RbFeOsP2 (I-4m2) by r2SCAN => net magnetic moment μ 0.00 μB/atom
Ba2Ag4Zn3In (P-4m2) by r2SCAN => C_abs/V of a small sphere in water (400–700 nm) 24 μm²/μm³, C_abs/V of a small sphere in water (700–1350 nm) 4.1 μm²/μm³
Ga12Al6Sn (R-3m) by r2SCAN => plasma frequency ωp 6.20 eV, rms band velocity at the Fermi level 9.18 ×10⁵ m/s, ρλ 12.4 ×10⁻¹⁶ Ω m², minimum plasma frequency 6.13 eV, maximum Drude plasma frequency 6.34 eV, ρλ product along the best axis 11.8 ×10⁻¹⁶ Ω m²
C18H18N2O (P-1) by r2SCAN + SOC => spin-orbit-induced spin splitting in the valence band 0.00 meV, spin-splitting parameter α of the valence band 0.00 eV Å, CB spin splitting 0.00 meV, conduction-band spin-splitting coefficient α 0.00 eV Å
Ba2Ag3ZnIn4 (P-4m2) by r2SCAN => reflectance trough wavelength 400 nm, R at the reflectance dip 43 %
Li2PbRuCl8 (P-1) by r2SCAN+rVV10 => electron density-of-states effective mass 8.1 m_0, effective density of states in the conduction band at 300 K 5.7e+20 cm⁻³, energy distance to the next-lowest conduction band with the same spin orientation 0.14 eV, hole mass 4.4 m_0, m*_DOS,h 7.5 m_0, valence-band effective DOS at 300 K 5.1e+20 cm⁻³
Mg8Zn2In (Immm) by r2SCAN => C_abs/V of a small sphere in water (400–700 nm) 6.6 μm²/μm³, C_abs/V of a small sphere in water (700–1350 nm) 2.5 μm²/μm³
HfCoZn11 (C2/m) by r2SCAN => cell volume per atom 14.1 A^3/atom
Ba7PS5 (Cmcm) by HSE06 => theoretical electronic band gap 0.00 eV
SrSn4 (Cmcm) by r2SCAN => imaginary part of the dielectric constant due to interband transitions at 3 eV 9.8, imaginary part of the dielectric constant due to interband transitions at 5 eV 4.4
SrCaCrNbO6 (Pc) by r2SCAN+U => per-atom electron population of the occupied Cr(3d) states 4.1, chromium 3d band centre (filled states only, valence band top at zero) -2.21 eV, per-atom electron population of the occupied Nb(4d) states 2.6, niobium 4d band centre (filled states only, valence band top at zero) -4.49 eV, per-atom electron population of the occupied O(2p) states 5.1, oxygen 2p band centre (filled states only, valence band top at zero) -2.99 eV
C14H10FN3O (P-1) by r2SCAN+rVV10 => per-atom electron population of the occupied N(2p) states 3.4, nitrogen 2p band centre (filled states only, valence band top at zero) -6.04 eV, per-atom electron population of the occupied F(2p) states 5.3, fluorine 2p band centre (filled states only, valence band top at zero) -6.35 eV
C22H28Br2N4O2PtS2 (P-1) by r2SCAN+rVV10 => cell volume per atom 10.2 A^3/atom
Ni2Ga (C2/m) by r2SCAN => C_abs/V of a small sphere in water (400–700 nm) 22 μm²/μm³, C_abs/V of a small sphere in water (700–1350 nm) 4.2 μm²/μm³
Sr3Ga2Al4 (C2/m) by r2SCAN => C_abs/V of a small sphere in water (400–700 nm) 13 μm²/μm³, C_abs/V of a small sphere in water (700–1350 nm) 4.2 μm²/μm³
Ti3Mn4Si4 (Immm) by r2SCAN => largest local spin moment inside an integration sphere 2.32 μ_B, stabilization energy of the best altermagnetic state over the best competing magnetic state -92 meV per magnetic atom